DFT results

O vacancy in the near-interface region of amorphous HfO2 on a single MoS2 layer, site in the amorphous HfO2 film, 3.0 Å off interface 2, CN = 4 (Hf) | r2SCAN+rVV10 (remark: one site in one model; one charge is only metastable; a nearby site is lower; a lower state of another sort isn't counted; a lower structure may be missing; the same calculation in HSE06 missed its lab check) | (+2/+1) charge transition level above the VBM of monolayer MoS2: 2.24 eV